CaAu2SnSe4 (I222, orthorhombic) by r2SCAN+rVV10 and r2SCAN → frequency ω of the strongest infrared-active mode 204 cm^-1, IR intensity of the most intense mode 401 km/mol, total intensity of the IR-active modes 1071 km/mol, wavenumber of the highest-lying longitudinal polar phonon 245 cm^-1
ZnAlON (Pca21, orthorhombic) by r²SCAN → F_vib including zero-point energy at 50 K 78 meV/atom, F_vib including zero-point energy at 100 K 77 meV/atom, F_vib including zero-point energy at 200 K 69 meV/atom, F_vib including zero-point energy at 298 K 55 meV/atom, F_vib including zero-point energy at 600 K -23 meV/atom, F_vib including zero-point energy at 1000 K -180 meV/atom